First-principles data

| Crystal | Symmetry | Method | Absorption of a small sphere in water (400 to 700 nm) [μm²/μm³] | Absorption of a small sphere in water (700 to 1350 nm) [μm²/μm³] |
|---|---|---|---|---|
| tetragonal LaAg<sub>3</sub>Au | I4mm, no. 107 | r²SCAN | 32 | 5.2 |
| rhombohedral Ba<sub>3</sub>Rh<sub>7</sub>Zn<sub>2</sub> | R-3m, no. 166 | r²SCAN | 17 | 4.5 |
| tetragonal Rh<sub>2</sub>AgSn<sub>2</sub> | P4/mbm, no. 127 | r²SCAN | 15 | 6.7 |
| tetragonal Ca<sub>4</sub>LaPd<sub>5</sub> | P4/mmm, no. 123 | r²SCAN | 32 | 4.5 |
| rhombohedral Rh<sub>3</sub>In<sub>4</sub> | R-3m, no. 166 | r²SCAN | 24 | 6.1 |
| tetragonal MgPd<sub>2</sub>Zn | P4/mmm, no. 123 | r²SCAN | 27 | 4.6 |
| Sc6Ge2Te3Se | C2/m | r²SCAN | 15 | 5.9 |
| L12 TiZn3 | Pm-3m | r²SCAN | 18 | 6.1 |
| monoclinic MgSc<sub>5</sub>N<sub>6</sub> | C2/m, no. 12 | r²SCAN | 9.5 | 18 |
| monoclinic AgSn<sub>2</sub>SbTe<sub>4</sub> | P2/m, no. 10 | r2SCAN+rVV10 | 11 | 2.9 |
| monoclinic ZnNb<sub>2</sub>Se<sub>4</sub> | C2/m, no. 12 | r²SCAN | 6.5 | 4.4 |
| orthorhombic CaCuSn<sub>4</sub> | Cmcm, no. 63 | r²SCAN | 12 | 3.0 |